Simulation summary

ordered Ta₀.₇₅Nb₀.₂₅Ru (Imm2)
functional: SCAN
remark: doubtful: it includes the strain energy of another functional's geometry
excess enthalpy over a mechanical mixture of Cmmm TaRu and Cmmm NbRu: 0.030 meV/atom